intermetallic CaZn2 (Imma) (r2SCAN-relaxed structure, a < b < c) was studied in PBEsol + Boltzmann transport with a constant relaxation time (remark: the same calculation in r2SCAN missed its lab check on Hall coefficients for a constant mean free path; the mean Hall coefficient's sign depends on the scattering that is assumed), where its normal Hall coefficient at 295 K (low field along a, negative for n-type conduction) equals -2.05 ×10⁻¹⁰ m³/C, its low-field Hall coefficient R0 for H ∥ b at T = 295 K equals 1.48 ×10⁻¹⁰ m³/C, its ordinary part of the weak-field Hall coefficient at 295 K for H//c (RH < 0 if electron-like) equals 1.79 ×10⁻¹⁰ m³/C and its direction-averaged initial slope dρ_H/dB of the ordinary Hall resistivity at 295 K (negative if electron-like) equals 0.405 ×10⁻¹⁰ m³/C.

Within PBE0-D3(BJ)//ωB97X-D3(BJ), the gas-phase dissociation AlH2(OiPr) → AlH2 + OiPr (remark: not checked against measurements) is found to have a bond strength (BDE, 0 K) of 4.72 eV.

Within HSE06 on r²SCAN geometries, an O atom (bonded to 2 In and 1 Ga at 1.82 to 2.15 Å) in amorphous multicomponent oxide with In, Ga and Zn cations in a mole ratio of 2:1:3 (defect-free quenched configuration #1) (remark: such values missed their lab check; a learned potential made the glass) is found to have a ¹⁷O quadrupole coupling constant (C_Q) of 5.77 MHz.

Within LAK on r²SCAN geometries, a Ga atom (neighbours O at 1.87, 1.87, 1.92, 2.02 and 2.21 Å; nearest metal Zn at 2.91 Å; 2.2 Å from the defect) at interstitial H (charge 0; as H on metal; nearest metals Zn at 1.9 Å, In at 2.2 Å, Ga at 2.2 Å, Ga at 3.1 Å and Ga at 3.3 Å) in amorphous multicomponent oxide with In, Ga and Zn cations in a mole ratio of 1:3:2 (remark: a learned potential made the glass; the structure isn't a minimum in HSE06; the isotropic part lacks core polarization; this form is never the stable one in HSE06) is found to have a ⁶⁹Ga Fermi-contact hyperfine constant of -118 MHz, a smallest-magnitude principal value of the ⁶⁹Ga hyperfine tensor of -115 MHz, a principal ⁶⁹Ga hyperfine coupling constant of intermediate magnitude of -117 MHz and a gallium-69 principal hyperfine parameter A of largest magnitude of -121 MHz.

*CH2C(CH)N → *CH2CCH + *N on theta-CuAl2(001) (Al-terminated) was studied in harmonic transition-state theory on RPBE//rev-vdW-DF2, where its lg(k_rev/s⁻¹) at 300 °C, site-normalised, unit coverages equals -3.8.

The reaction 1/2 I2(g) → I(surface) on initially bare Ag(111), after adsorbing 1.2 I per nm² (0.86 nm² cell) was studied in rev-vdW-DF2//r²SCAN+rVV10 (remark: r2SCAN+rVV10 missed its lab check), where its mean ΔE_rxn from zero up to this coverage equals -1.49 eV.

Within r²SCAN+rVV10, the reaction OH* + aniline → NHPh* + H2O on TiN(111) covered by a complete O layer continuing the N sublattice, with H on one third of the O atoms (in-plane cell area 0.93 nm²) is found to have a ZPE correction to the transition-state energy, relative to the separated reactants of 0.03 eV.

an isolated B⁰–Y⁰ atom pair (lowest-energy electronic solution found, vs. two non-interacting atoms) was studied in scalar-relativistic LDA (remark: not checked against measurements), where its interatomic potential at 0.125 Å equals 9159.0 eV, its interatomic potential at 0.15 Å equals 6609.0 eV, its interatomic potential at 0.2 Å equals 3832.5 eV, its interatomic potential at 0.25 Å equals 2479.4 eV, its interatomic potential at 0.3 Å equals 1696.8 eV and its interatomic potential at 0.35 Å equals 1178.7 eV.

Within RPBE//r²SCAN+rVV10, the reaction MoO2Cl2 → MoO2Cl* + Cl* on bare W(110) (1.13 nm² cell) (remark: not checked against measurements) is found to have a reaction energy to the adsorbed products relative to the separated reactants (annealed surface) of -3.40 eV.

Within rev-vdW-DF2, the band of the antisymmetric deformation of CH3 bonded to O (mixed with the umbrella of CH3 bonded to O; 16 modes per cell) on OCH3-functionalized (101) face of α-cristobalite SiO2 (4.9 groups/nm²) (1.6 nm² per periodic cell) (remark: not checked against measurements) is found to have an infrared band strength per cell for out-of-plane polarisation of 29 km/mol.

Within transition-state theory on HSE06-D3(BJ)//r²SCAN+rVV10, the reaction PH3(g) → PH2* + H* (dissociative adsorption; PH2 goes to the Ga atom and H to the P atom) at the two atoms of one dimer (bare Ga and bare P) on clean mixed-dimer GaP(001)-(2×4) surface (in-plane supercell area 2.36 nm²) (remark: r2SCAN+rVV10 missed its lab check on barriers) is found to have a base-10 logarithm of the per-site rate (s⁻¹, per free site) of barrier crossing from the gas at 1 Torr and 400 °C of 0.9, a base-10 logarithm of the per-site rate (s⁻¹, per free site) of barrier crossing from the gas at 1 Torr and 550 °C of 1.3, a base-10 logarithm of the per-site rate (s⁻¹, per free site) of barrier crossing from the gas at 1 Torr and 700 °C of 1.6, a base-10 logarithm of the rate constant (s⁻¹) at 400 °C, with the adsorbed state as the initial state of 5.7, a base-10 logarithm of the rate constant (s⁻¹) at 550 °C, with the adsorbed state as the initial state of 6.9 and a base-10 logarithm of the rate constant (s⁻¹) at 700 °C, with the adsorbed state as the initial state of 7.8.

SiBr3Cl on Si-terminated TiSi(210) (b < c < a setting) was studied in rev-vdW-DF2, where its adsorption-induced change in zero-point energy equals 0.01 eV, its net adsorbate charge (Bader partitioning of the electron density) equals -0.13 e, its ΔΦ (after minus before adsorption) at one adsorbate per 0.97 nm² equals -0.32 eV and its highest harmonic wavenumber of the adsorbate equals 553 cm-1.